## BaIrNiAs2 (I-4m2), (100) surface, 10.0 Å film
r2SCAN-L results
DOS within ~0.2 eV of E_F: 0.678 states/eV per atom